Formula & Method & Remark & Result \\
\hline
crystalline Mo3NbN4 deposited on a-HfO2, with 2 O/nm² at the interface & r2SCAN & a learned potential made the glass & Φ_m of the separated electrode 4.872 eV; work of separation W_sep without relaxation 3.509 J/m² \\
Co2MnSi(110)/copper tantalum sulfide (110) & r2SCAN+rVV10 & - & shortest film–substrate distance 2.17 angstrom; interface dipole potential step ΔV 0.65 eV \\
lutetium oxide (110)/tetragonal zirconia(100) & r2SCAN+rVV10 & - & interface separation energy 3.24 J/m²; shortest film–substrate distance 2.08 angstrom; interface dipole potential step ΔV -0.74 eV \\
Ru(0001) on CeO2(111) (fluorite structure) & r2SCAN+rVV10 & this method failed a lab check: a work of adhesion's change between two substrates & work of interfacial separation per unit area 2.16 J/m²; W_ad (capped at 2γ_metal) 2.16 J/m²; wetting angle θ 109 degrees \\
Zr5Ge3 on GaAs(001) & r2SCAN & - & specific interfacial energy 0.11 J/m² \\
PtCoO2 on GaN(000-1) & r2SCAN & - & specific interfacial energy -1.26 J/m² \\
lanthanum zirconate (110) deposited on cubic zinc sulfide (110) & r2SCAN+rVV10 with HSE06 band edges & - & valence band offset E_v(film) − E_v(substrate) -1.49 eV; conduction band offset E_c(film) − E_c(substrate) 0.65 eV \\
C49-TiSi2/silicon(001) Schottky contact, with Bi segregation & r2SCAN & - & specific interfacial energy 1.71 J/m² \\